Calculated properties

Cd2BiPTe6 (space group P31m) by BLYP -> N(E) within ~0.2 eV of EF 0.530 states/eV per atom
In3PAs2 (space group I-4m2), +1.5% biaxial strain in the (001) plane by PBEsol -> strain energy per atom 2.714 meV atom⁻¹, average in-plane stress (tensile positive) 1.087 GPa
PbAg2ZrTe4 (space group Cmm2) by SevenNet-l3i5 (machine-learned potential) -> heat of formation -0.41 eV per atom
HfZrSeS3O2, sheet by LDA (remark: doubtful) -> ionisation energy 5.25 eV